Mg₂Al₇O in R3̄m, #166 by DFT-r2SCAN => formation energy -0.50 eV/atom
Li₂TiO₃ in R3̄c, #167 by DFT-HSE06 => formation energy -2.64 eV/atom; vs experiment: Li2TiO3 (C2/c): formation enthalpy = -1670 kJ/mol
Zr₄TiSnO₁₂ in P2₁, #4 by DFT-r2SCAN => formation energy -3.31 eV/atom
Na8Li(CN2)3(N3)3 in Pm-3m by DFT-r2SCAN => formation energy -0.38 eV/atom
NiGaAlO4 in P4122 by r2SCAN+U+rVV10 => formation energy -2.40 eV/atom
Y₃Mg in R3̄m, #166 by DFT-r2SCAN => formation energy 0.04 eV/atom
Cs₂AlBi₂ in Pnma, #62 by r2SCAN+rVV10 => formation energy -0.45 eV/atom
γ-LiFeO2 in I41/amd by r2SCAN+U => formation energy -1.95 eV/atom; vs experiment: LiFeO2 (cubic, Fm-3m): formation enthalpy = -769 kJ/mol (298 K)
In2TiS5 in P-1 by r2SCAN+rVV10 => formation energy -0.98 eV/atom
Zr₃O₂ in Amm2, #38 by DFT-PBEsol => formation energy -2.23 eV/atom
Sr₈HO₇ in Fm3̄m, #225 by r2SCAN+rVV10 => formation energy -2.65 eV/atom
AlSi₈As in R3m, #160 by DFT-r2SCAN => formation energy -0.08 eV/atom
rock-salt HgSe by DFT-r2SCAN => formation energy -0.12 eV/atom; vs experiment: HgSe (F-43m): formation enthalpy = -10.35 kcal/mol, or -0.2244 eV/atom (298 K)
ScCo₂B₂ in I4/mmm, #139 by DFT-r2SCAN => formation energy -0.56 eV/atom
Cs₃BiTe₃ in Cmce, #64, NM calculation by r2SCAN+rVV10 => formation energy -0.94 eV/atom
LiCa4GaAs4 in Cm by DFT-r2SCAN => formation energy -1.18 eV/atom